Computed values

| Formula | Space group | Functional | min. optical phonon freq. at Γ (imag. as negative) [cm-1] |
|---|---|---|---|
| IrCo<sub>2</sub>Pt | P4/nmm | PBEsol | 104.1 |
| Ta<sub>2</sub>NbCo<sub>9</sub> | R-3m | PBEsol | 115.4 |
| inverse Heusler Fe<sub>2</sub>CoAl | - | PBEsol | 241.2 |
| CaZn2GaAl | I-4m2 | PET-OMat-S (machine-learned potential) | 98.03 |
| Ti4CoAg | P4/mmm | MACE-MPA-0 (machine-learned potential) | 88.33 |
| ordered Mg<sub>0.8</sub>Zn<sub>0.2</sub>Rh | P4/mmm | PET-OMAD-S (machine-learned potential) | 67.72 |
| PtAgCu5Al | R3m | PET-OMat-S (machine-learned potential) | 74.06 |
| Y2Sc2CSn2 | I4/mmm | MACE-MPA-0 (machine-learned potential) | 86.07 |
| Sc<sub>6</sub>ZnSe<sub>5</sub> | C2/m | PET-OMat-S (machine-learned potential) | 94.57 |
| Ta<sub>2</sub>Pt<sub>4</sub>Ni<sub>3</sub> | C2/m | EAM (force field) | 59.54 |
| TiSiC<sub>2</sub> | Pmc2<sub>1</sub> | PBEsol | 126.2 |
| CaZrP<sub>2</sub> | R3m | PET-OMAD-S (machine-learned potential) | 130.4 |
| Au<sub>8</sub>Ga<sub>2</sub>Sb | C2/m | PBEsol | 27.06 |
| La4CuZn | P4/mmm | MACE-MPA-0 (machine-learned potential) | 35.72 |
| TiTaCo<sub>2</sub> | P4/mmm | EAM (force field) | 138.7 |
| TiAlN | I-4m2 | PET-MAD-S 1.6 (machine-learned potential) | 172.2 |
| Ba<sub>3</sub>Sc<sub>2</sub>Bi<sub>4</sub> | C2/m | r2SCAN | 38.98 |
| ZrCrAlC | P-6m2 | MACE-MPA-0 (machine-learned potential) | 85.20 |
| RhCo<sub>4</sub>Ga<sub>5</sub> | P4/mmm | PBEsol | 73.07 |
| Pb<sub>3</sub>Sn<sub>2</sub>Se<sub>4</sub>Te | R3m | PBEsol | 28.92 |
| Mg<sub>2</sub>CdZnTe<sub>4</sub> | R3m | MACE-MPA-0 (machine-learned potential) | 24.54 |
| Co<sub>4</sub>Pd<sub>2</sub>Ni | R3m | EAM (force field) | 51.26 |
| BaAg<sub>3</sub>Sb<sub>2</sub> | C2/m | PBEsol | 23.42 |
| Ta2W9Mo | P-3m1 | PBEsol | 85.31 |